Compound, Case, Method, Remark, Result
α-cristobalite SiO₂(101) surface with 4.9 single silanol groups per nm², "surface O atom (bonded to Si, and to W of the adsorbate; 0.3 Å below the adsorbate-free surface's top heavy atom) beside the adsorbed product of the step O-WCl4* + H2S → O-WCl3(SH)* + HCl (earlier: WCl5 binds at O-H and loses Cl as HCl), coverage 0.61 per nm²", HSE06 ΔSCF on r²SCAN+rVV10 geometries, "its lab check passed, but had no case like this; the product may have lower forms", "core-level O 1s binding energy (from the vacuum level of the adsorbate-free surface, calibrated to one measured line) 538.40 eV; core-level O 1s binding-energy shift (relative to the substrate's own line) 0.45 eV"
reaction Ru(Me-amd)2(CO)2* → Ru(Me-amd)(CO)2* + Me-amd* on Ru(0001) precovered with 5.7 NH per nm², "1.59 nm² cell, Me-amd: N,N'-dimethylacetamidinate", harmonic transition-state theory on rev-vdW-DF2, "this method missed its lab check on clean surfaces' barriers; may be too fast, as any rise to the separated fragments isn't counted", "log10 of the forward rate constant in s⁻¹ (200 °C) 6.6; log10 of the forward rate constant in s⁻¹ (300 °C) 7.8; log10 of the forward rate constant in s⁻¹ (400 °C) 8.6; log10 of the reaction probability per collision from the gas (300 °C, if the layer doesn't block it) 0.0"